Task: estimate the HSE06 hybrid DFT result for 24R-CSi [R3m].
Answer: calculated band gap 2.6 eV
Measurements on it find a band gap of 2.73 eV (24R, indirect, exciton energy gap, free-exciton binding energy not added, low temperature, optical absorption and luminescence).

Task: estimate the HSE06 hybrid DFT result for Cl8In2NpSr [P2/m].
Answer: calculated band gap 0.0 eV

Q: What does r2SCAN meta-GGA give for Nb4PtRu5 [C2/m]?
A: The calculated band gap is 0.0 eV.

Task: estimate the HSE06 hybrid DFT result for Nb4Fe4Si7 [I4/mmm].
Answer: calculated band gap 0.0 eV

Task: estimate the r2SCAN meta-GGA result for RhS8V4 [P-1].
Answer: calculated band gap 0.0 eV

Q: What does r2SCAN meta-GGA give for GaLa12Ni5 [Immm]?
A: The calculated band gap is 0.0 eV.

Q: What does HSE06 hybrid DFT give for Cs2NaPuF6 [Fm-3m]?
A: The calculated band gap is 4.1 eV.

Task: estimate the HSE06 hybrid DFT result for FeSnIrO6 [P-31c].
Answer: calculated band gap 0.8 eV

Q: What does HSE06 hybrid DFT give for AgBr6Ca2Tl [R3]?
A: The calculated band gap is 4.4 eV.

Task: estimate the HSE06 hybrid DFT result for AuRhS3Sn [Cmcm].
Answer: calculated band gap 0.0 eV

Q: What does HSE06 hybrid DFT give for Ir2Rh4W [C2/m]?
A: The calculated band gap is 0.0 eV.

Q: What does r2SCAN meta-GGA give for Ba2Sr3InGa5 [P-6m2]?
A: The calculated band gap is 0.0 eV.